formula & symmetry & case & functional & E$_m$ (Li_i, lowest-barrier path, MLIP) [eV] \\
\hline
MnSnP$_2$O$_8$ & P2$_1$/m & ion: Li, by: interstitial, directions: 1 & a learned potential (on structures that it relaxed and DFT didn't) & 0.27 \\
ilmenite-type calcium tin oxide & - & ion: Li, by: interstitial, directions: 1 & a learned potential (on structures that it relaxed and DFT didn't) & 1.67 \\